Computed values

BeSiAsP (Cc), (001) surface, ending in half a plane of BeSi over AsP, from the bulk band edges; r2SCAN; ionization energy 5.00 eV
tetragonal lithium cyanamide (Li2CN2) (I4/mmm, #139), Zn at the Li position; r2SCAN with HSE06 band edges; no. of unpaired e⁻ (charge +1) 0.00; no. of unpaired e⁻ (charge 0) 1; no. of unpaired e⁻ (charge -1) 0.00
La2ScAlO6 (P21/c), La vacancy, in the growth that favours it most; r2SCAN with HSE06 band edges (remark: further charges may be stable); ΔHf (EF = E_VBM + Eg/2) -0.27 eV
monoclinic Ba2Mg3F10 (C2/m, #12), neutral vacancy on the Mg sublattice, Wyckoff 4i, x = 0.32, y = 0, z = 0.98, magnesium-rich growth; r2SCAN; defect formation energy 13.28 eV
cubic Al8SbAs7 (F-43m, #216), interstitial Sb; r2SCAN with HSE06 band edges; (3+/+) defect level above the top of the valence band 0.15 eV; (3+/+) defect level below the bottom of the conduction band 1.50 eV
InSb1−xNx (x = 0.067) (F-43m, #216), substitutionally disordered alloy; r2SCAN+rVV10; ΔE_mix 49.4 meV atom⁻¹; interaction parameter Ω 1.587 eV per shared site; mass per unit volume 5.79 g/cc; unit-cell volume increase over the Vegard value -0.5 %
Ba3Mn0.5V1.5O8 (R-3m, #166), substitutionally disordered alloy; r2SCAN+U; average volume per atom 15.8 Å³/atom
h-zirconium ruthenium phosphide(0001), Ru3P2 termination above Zr3P; r2SCAN; electron work function 4.92 eV